Simulation summary

r2SCAN+rVV10 run on ZnNi2PdSc4 [R-3m, no. 166] finished: calculated band gap = 0.00 eV
HSE12s run on (100)-oriented CuNiCo2 surface [I-4m2, no. 119], thickness t = 7.0 Å finished: calculated band gap = 0.00 eV
HSE06 run on Ta4N5 [I4/m], (100) surface, 6.8 Å film finished: calculated band gap = 0.00 eV
r2SCAN run on ZnMnCr2F8 [C2/m, no. 12] (remark: not the ground state) finished: calculated band gap = 1.33 eV
HSE06 run on (101)-oriented ZnRuSrP surface [P4/nmm, no. 129], thickness t = 11.1 Å finished: calculated band gap = 0.00 eV
HISS run on Rh3Hf2Y [P4/mmm, no. 123] finished: calculated band gap = 0.00 eV
HSE12s run on Ti2TaHfSe8 [Cm, no. 8], nanosheet, number of layers: 2 finished: calculated band gap = 0.00 eV
v2-sregTM run on Au3SbBi2, thin film exposing the (100) face, thickness ≈ 14 Å, indexed as {11-20} in the underlying hexagonal cell, Pb substituted for the outermost Bi finished: calculated band gap = 0.00 eV